{"compound": "Ag2As2CaSr", "space_group": "P-3m1, trigonal", "method": "PBEsol", "bulk modulus [GPa]": 59}
{"compound": "AlRuTi", "space_group": "Pmma, orthorhombic", "system": "SL with (m, n) = (2, 2)", "method": "r2SCAN", "density of states within about 0.4 eV of the Fermi level [states/eV per atom]": 0.607}
{"compound": "Mg3S2Te2Zn", "space_group": "Pmm2, orthorhombic", "method": "r2SCAN", "formation energy [eV per atom]": -1.2}
{"compound": "BaGaGe2Pt", "space_group": "I4mm, tetragonal", "method": "HSE06", "formation energy [eV per atom]": -0.7}
{"compound": "Fe3MnZr4", "space_group": "P4/mmm, tetragonal", "method": "MACE-MPA-0 (machine-learned potential)", "formation energy [eV per atom]": -0.2}
{"compound": "GeIr2Sn", "space_group": "P-6m2, hexagonal", "system": "SL with (m, n) = (1, 1)", "method": "PBEsol", "formation energy [eV per atom]": -0.2}
{"compound": "ScInNb2O8", "space_group": "P21", "system": "2 + 2 superlattice", "method": "HSE06", "volume [Å³ per atom]": 12}
{"compound": "AlGaIn2Zr4", "space_group": "Cmmm, orthorhombic", "system": "SL with (m, n) = (1, 1)", "method": "OFR2", "density of states within about 0.4 eV of the Fermi level [states/eV per atom]": 0.657}
{"compound": "Cd3Mg3S2Te4", "space_group": "Cm, monoclinic", "method": "PET-OMat-S (machine-learned potential)", "volume [Å³ per atom]": 31}
{"compound": "AsHf2PV4", "space_group": "C2/m, monoclinic", "system": "SL with (m, n) = (2, 2)", "method": "PBEsol", "formation energy [eV per atom]": -0.7}
{"compound": "B4CrMn", "space_group": "P6/mmm, hexagonal", "system": "SL with (m, n) = (2, 2)", "method": "BEEF-vdW", "net magnetic moment [μB per atom]": 0.5}
{"compound": "BaPbZn2Sb2F2", "space_group": "P21/m", "system": "2 + 2 superlattice", "method": "optPBE-vdW", "theoretical band gap [eV]": 0.0}
{"compound": "AuPdSn8", "space_group": "C222, orthorhombic", "system": "SL with (m, n) = (1, 1)", "method": "r2SCAN", "mean distance from Pd to its 8 nearest neighbours [Å]": 2.809}
{"compound": "BiInSeTe", "space_group": "R3m, rhombohedral", "system": "SL with (m, n) = (1, 1)", "method": "BLYP", "volume [Å³ per atom]": 37}
{"compound": "BaOSrTe", "space_group": "P4/nmm, tetragonal", "system": "SL with (m, n) = (1, 1)", "method": "PBEsol", "formation energy [eV per atom]": -2.3}
{"compound": "NbMoSe4", "space_group": "R3m", "system": "2 + 2 superlattice", "method": "rev-vdW-DF2", "volume [Å³ per atom]": 21}
{"compound": "Ca2InPd2", "space_group": "Immm, orthorhombic", "method": "PBEsol", "volume [Å³ per atom]": 22}
{"compound": "Co2CrRu", "space_group": "I-4m2, tetragonal", "method": "r2SCAN", "formation energy [eV per atom]": 0.3}
{"compound": "CoPdNi2", "space_group": "R-3m", "method": "r2SCAN", "density of states within about 0.4 eV of the Fermi level [states/eV per atom]": 1.036, "spin polarisation near the Fermi level [%]": -68.98, "largest spin moment on one atom [μB]": 2.037}
{"compound": "AlYAg2", "space_group": "Fm-3m", "method": "r2SCAN", "density [g/cm³]": 7.013, "mean distance to the nearest neighbour [Å]": 2.943, "lattice constant a [Å]": 6.797, "mean distance from Al to its 8 nearest neighbours [Å]": 2.943}
{"compound": "MoRh2Ta", "space_group": "P4/mmm, tetragonal", "system": "SL with (m, n) = (1, 1)", "method": "SevenNet-l3i5 (machine-learned potential)", "formation energy [eV per atom]": -0.3}
{"compound": "InBiTe2", "space_group": "R-3m", "method": "r²SCAN+D3(BJ)", "formation energy [eV per atom]": -0.3}
{"compound": "TaV4Zr", "space_group": "F-43m, cubic", "system": "SL with (m, n) = (1, 1)", "method": "PET-MAD-S 1.6 (machine-learned potential)", "bulk modulus [GPa]": 132}
{"compound": "CrIrNb2", "space_group": "P4/mmm, tetragonal", "method": "LAK", "density of states within about 0.4 eV of the Fermi level [states/eV per atom]": 0.667}
{"compound": "Ba3O2Sn2Sr3", "space_group": "R-3m, rhombohedral", "system": "SL with (m, n) = (1, 1)", "method": "LDA", "theoretical band gap [eV]": 0.0}
{"compound": "NiZn3", "space_group": "I4/mmm, tetragonal", "method": "optB88-vdW", "theoretical band gap [eV]": 0.0}
{"compound": "CMgNb2", "space_group": "R-3m, rhombohedral", "method": "r2SCAN", "volume [Å³ per atom]": 16}
{"compound": "CoIrMo2", "space_group": "I4/mmm, tetragonal", "method": "HSE06", "formation energy [eV per atom]": 0.1}
{"compound": "Ni2Pd2TiZr", "space_group": "Cmmm, orthorhombic", "system": "SL with (m, n) = (1, 1)", "method": "r2SCAN", "formation energy [eV per atom]": -0.5}
{"compound": "Al2LuNi", "space_group": "Cmcm, orthorhombic", "method": "PBEsol+DMFT", "largest lasting moment of a d shell in the paramagnet [μB]": 0.000, "largest instantaneous moment of a d shell [μB]": 0.981, "mass enhancement of the quasiparticles": 1.044}
{"compound": "As2PY3", "space_group": "I4/mmm, tetragonal", "method": "HSE06", "density of states within about 0.4 eV of the Fermi level [states/eV per atom]": 0.066}
{"compound": "PbSeTeZn", "system": "2D sheet", "method": "HISS", "remark": "doubtful", "ionization potential [eV]": 6.4}